{"compound": "CaY₂Ni₉", "space_group": "R3̄m, rhombohedral", "method": "r²SCAN", "mean Bader basin volume (Ca) [Å³]": 12.2, "mean Bader basin volume (Y) [Å³]": 14.4, "mean Bader basin volume (Ni) [Å³]": 14.3}
{"compound": "LiGaSiO4", "space_group": "Pna21", "method": "r²SCAN", "electrons per atom (filled shells, Ga 4s)": 0.5, "band centre from the valence band top (filled shells, Ga 4s) [eV]": -5.68, "electrons per atom (filled shells, Ga 4p)": 0.8, "band centre from the valence band top (filled shells, Ga 4p) [eV]": -3.35, "electrons per atom (filled shells, Si 3p)": 0.9, "band centre from the valence band top (filled shells, Si 3p) [eV]": -3.53}